Compound & Case & Method & Remark & Result \\
\hline
dissociation of adsorbed IrH into adsorbed Ir and H on Ir(111) & - & harmonic transition-state theory on optB88-vdW//rev-vdW-DF2 & the same calculation in rev-vdW-DF2 missed its lab check on barriers & log10 k$_f$(200 °C) in s⁻¹ 8.9; log10 k$_f$(300 °C) in s⁻¹ 9.7; log10 k$_f$(400 °C) in s⁻¹ 10.2; log10 of the reverse rate coefficient in s⁻¹ per surface site at 300 °C, for unit coverages of the reacting species 10.4 \\
reaction Ta(NH3)Cp(CO)* → Ta(NH2)Cp(CO)* + H* on N-terminated ε-TaN(10-11) & - & harmonic transition-state theory on rev-vdW-DF2 & this method missed its lab check on barriers; the barrier may be far too high, as the path may not begin at the reactant's lowest pose & log10 k$_f$(200 °C) in s⁻¹ 3.7; log10 k$_f$(300 °C) in s⁻¹ 5.4; log10 k$_f$(400 °C) in s⁻¹ 6.6; log10 of the reverse rate coefficient in s⁻¹ per surface site at 300 °C, for unit coverages of the reacting species -7.5 \\
Ru(CH$_2$CHCH$_2$)$_2$* → Ru(CH$_2$CHCH$_2$)(CH$_2$CCH$_2$)* + H* on Ru(0001) & - & harmonic transition-state theory on rev-vdW-DF2 & this method missed its lab check on barriers; the barrier may be far too high, as the path may not begin at the reactant's lowest pose & log10 k$_f$(200 °C) in s⁻¹ 7.7; log10 k$_f$(300 °C) in s⁻¹ 8.7; log10 k$_f$(400 °C) in s⁻¹ 9.4; log10 of the reverse rate coefficient in s⁻¹ per surface site at 300 °C, for unit coverages of the reacting species 4.2 \\
the reaction Mo((CH3)3CN)2(C2H5)Cl* + H* → Mo((CH3)3CN)2Cl* + C2H6* on Mo(110) & - & harmonic transition-state theory on r2SCAN+rVV10//rev-vdW-DF2 & the same calculation in rev-vdW-DF2 missed its lab check on barriers; a bond is so stretched that an adsorbate may be little more than its pieces; the barrier may be far too high, as the path may not begin at the reactant's lowest pose & lg(k$_f$/s⁻¹) at 200 °C, site-normalised, unit coverages 0.3; lg(k$_f$/s⁻¹) at 300 °C, site-normalised, unit coverages 2.5; lg(k$_f$/s⁻¹) at 400 °C, site-normalised, unit coverages 4.0 \\
splitting of chemisorbed SiH$_4$ into adsorbed SiH$_3$ and a hydrogen adatom on Si-terminated WSi$_2$(112) with the tetragonal structure & - & harmonic transition-state theory on RPBE//rev-vdW-DF2 & the reactant is unbound in this method, so this means little & log10 k$_f$(200 °C) in s⁻¹ 5.0; log10 k$_f$(300 °C) in s⁻¹ 6.1; log10 k$_f$(400 °C) in s⁻¹ 6.8 \\
reaction RhCp(CO)2* + H* → Rh(CO)2* + CpH* on Rh(211) & - & harmonic transition-state theory on RPBE//rev-vdW-DF2 & a bond is so stretched that an adsorbate may be little more than its pieces; the saddle is only one stage's, and another may be higher; DFT didn't follow the whole path & lg(k$_f$/s⁻¹) at 200 °C, site-normalised, unit coverages 3.4; lg(k$_f$/s⁻¹) at 300 °C, site-normalised, unit coverages 5.0; lg(k$_f$/s⁻¹) at 400 °C, site-normalised, unit coverages 6.2 \\
bond scission in CH$_3$CCH* yielding CH$_2$CCH* + H* on hexagonal MoSi$_2$(10-11) terminated by Si atoms & - & harmonic transition-state theory on optB88-vdW//rev-vdW-DF2 & the same calculation in rev-vdW-DF2 missed its lab check on barriers & log10 k$_f$(200 °C) in s⁻¹ 6.8; log10 k$_f$(300 °C) in s⁻¹ 7.9; log10 k$_f$(400 °C) in s⁻¹ 8.6; log10 of the reverse rate coefficient in s⁻¹ per surface site at 300 °C, for unit coverages of the reacting species 6.9; log10 of the reactive uptake coefficient per gas-surface collision at T = 300 °C 0.0 \\
*AlCl3I → *AlCl3 + *I on theta-CuAl2(001) (Al-terminated) & - & harmonic transition-state theory on RPBE//rev-vdW-DF2 & - & log10 k$_f$(200 °C) in s⁻¹ 12.1; log10 k$_f$(300 °C) in s⁻¹ 12.1; log10 k$_f$(400 °C) in s⁻¹ 12.1; log10 of the reverse rate coefficient in s⁻¹ per surface site at 300 °C, for unit coverages of the reacting species 9.4 \\
the reaction Al(N(CH3)2)3Br* → Al(N(CH3)2)3* + Br* on Al-terminated γ-TiAl(110) & - & harmonic transition-state theory on optB88-vdW//rev-vdW-DF2 & the same calculation in rev-vdW-DF2 missed its lab check on barriers & log10 k$_f$(200 °C) in s⁻¹ 4.2; log10 k$_f$(300 °C) in s⁻¹ 5.9; log10 k$_f$(400 °C) in s⁻¹ 7.0; log10 of the reverse rate coefficient in s⁻¹ per surface site at 300 °C, for unit coverages of the reacting species 4.8 \\
loss of one Cl atom from adsorbed Ti(NH)Cl$_4$ to the N/Ti-terminated TiN(100) surface, leaving Ti(NH)Cl$_3$* and Cl* & - & harmonic transition-state theory on r2SCAN+rVV10//rev-vdW-DF2 & the same calculation in rev-vdW-DF2 missed its lab check on barriers & log10 k$_f$(200 °C) in s⁻¹ 6.9; log10 k$_f$(300 °C) in s⁻¹ 7.9; log10 k$_f$(400 °C) in s⁻¹ 8.6; log10 of the reverse rate coefficient in s⁻¹ per surface site at 300 °C, for unit coverages of the reacting species 0.7 \\
the reaction BC* → B* + C* on Si-terminated TaSi2(10-12) & - & harmonic transition-state theory on rev-vdW-DF2 & this method missed its lab check on barriers & log10 k$_f$(200 °C) in s⁻¹ -3.2; log10 k$_f$(300 °C) in s⁻¹ -0.4; log10 k$_f$(400 °C) in s⁻¹ 1.6 \\
the reaction Co(acac)3* → Co(acac)2* + acac* on Al/Co-terminated CoAl(110) & acac: acetylacetonate & harmonic transition-state theory on optB88-vdW//rev-vdW-DF2 & the same calculation in rev-vdW-DF2 missed its lab check on barriers; DFT didn't follow the whole path & log10 k$_f$(200 °C) in s⁻¹ 10.6; log10 k$_f$(300 °C) in s⁻¹ 11.1; log10 k$_f$(400 °C) in s⁻¹ 11.5; log10 of the reverse rate coefficient in s⁻¹ per surface site at 300 °C, for unit coverages of the reacting species 0.8; log10 of the reactive uptake coefficient per gas-surface collision at T = 300 °C 0.0 \\
cleavage of SiCl$_2$CH$_2$CHCH$_2$* into CH$_2$CHCH$_2$* and SiCl$_2$* on PtSi(011) terminated by Si (axis convention b < a < c) & - & harmonic transition-state theory on optB88-vdW//rev-vdW-DF2 & the same calculation in rev-vdW-DF2 missed its lab check on barriers & log10 k$_f$(200 °C) in s⁻¹ 1.9; log10 k$_f$(300 °C) in s⁻¹ 4.1; log10 k$_f$(400 °C) in s⁻¹ 5.7; log10 of the reverse rate coefficient in s⁻¹ per surface site at 300 °C, for unit coverages of the reacting species 5.8 \\
*Al(CH$_3$)$_2$ + *NiCl$_2$ → *Al(CH$_3$)$_2$Cl + *NiCl on the mixed Al/Ni-terminated NiAl(110) surface & - & harmonic transition-state theory on rev-vdW-DF2 & this method missed its lab check on barriers; the saddle is only one stage's, and another may be higher; DFT didn't follow the whole path & lg(k$_f$/s⁻¹) at 200 °C, site-normalised, unit coverages 8.1; lg(k$_f$/s⁻¹) at 300 °C, site-normalised, unit coverages 8.8; lg(k$_f$/s⁻¹) at 400 °C, site-normalised, unit coverages 9.2; log10 of the reverse rate coefficient in s⁻¹ per surface site at 300 °C, for unit coverages of the reacting species 9.4 \\
dissociation of adsorbed SiHI$_2$ into adsorbed SiI$_2$ and an adsorbed H atom on Ni-terminated δ-Ni$_2$Si(100) (axes b < a < c) & - & harmonic transition-state theory on rev-vdW-DF2 & this method missed its lab check on barriers & log10 k$_f$(200 °C) in s⁻¹ 9.6; log10 k$_f$(300 °C) in s⁻¹ 10.2; log10 k$_f$(400 °C) in s⁻¹ 10.7 \\